Computed values

At the PBEsol level, the (001) surface of CoWP [Pnma] (6.7 Å film) shows a vacuum work function of 4.3 eV.